{"formula": "cubic MnRu2Li", "sg": "Fm-3m", "xc": "MACE-MPA-0 (machine-learned potential)", "remark": "not the ground state; without LO-TO splitting", "top optical phonon [cm-1]": 497}
{"formula": "orthorhombic Cd2Pb3Sn3S8", "sg": "Pmm2", "xc": "SOGGA", "volume [Å³/atom]": 23.1}
{"formula": "rhombohedral ZnSnH6", "sg": "R-3", "xc": "RPA@r²SCAN", "remark": "doubtful: it includes the strain energy of another functional's geometry", "energy of formation [eV/atom]": 0.42}
{"formula": "tetragonal Cd5OTe4", "sg": "I-4m2", "xc": "GW (G₀W₀@r²SCAN)", "calculated smallest direct gap [eV]": 1.273}